Computed values

Q: What does r2SCAN meta-GGA give for Be₁₉SiO₂N₁₀ (space group P6₃/mmc)?
A: The crystallographic density Dx is 2.69 g/cm3, the E_compound − E_competing phases is 225 meV atom⁻¹ and the E_coh per atom is 5.17 eV atom⁻¹.

Task: estimate the r2SCAN+U result for CuCd₄O₅ (copper cadmium oxide) (space group C2/c).
Answer: site magnetic moment (max.) 0.63 Bohr magnetons, magnetisation μ0M 0.00 T and ferromagnetic stabilization energy relative to the lowest competing magnetic order -7 meV per magnetic atom